DFT results

When Hf2ZrNbO8 [Pmm2] (+1.5% biaxial strain in the (001) plane) is calculated with revTPSS, the calculated bandgap energy is 0.00 eV.

When ordered CdS0.5Se0.5 [P4/mmm, tetragonal] (-1% biaxial strain in the (001) plane) is calculated with PBE, the calculated bandgap energy is 0.00 eV.

We ran WC on Ga2NP [P3m1, trigonal] (at 5 GPa) and found that its calculated bandgap energy is 0.00 eV.

When CdGeO6PbZn [R3, rhombohedral] is calculated with HSE06@PBE, the calculated bandgap energy is 1.99 eV.

We ran HSE06@PBE on AsGaInP [Pm, monoclinic] (+3% biaxial strain in the (100) plane) (remark: doubtful: the gap is so narrow that the bands may be crossed or inverted) and found that its calculated bandgap energy is 0.06 eV.

We ran r2SCAN on PbGeSTe [Pmmn] and found that its calculated bandgap energy is 0.67 eV.

When ordered Sn0.5Si0.5O2 [I-4, tetragonal] (-0.5% biaxial strain in the (110) plane) is calculated with HSE06@PBE, the calculated bandgap energy is 5.06 eV.

We ran GW (G₀W₀@PBE) on cubic BiF3 and found that its calculated bandgap energy is 5.74 eV.